DFT results

PH₂(ads) on NiSi(111) with Ni/Si termination by rev-vdW-DF2 -> minimum adsorbate–surface P–Si distance 2.24 angstrom, minimum adsorbate–surface P–Ni distance 2.27 angstrom, internal P-H bond length of the adsorbate 1.42 angstrom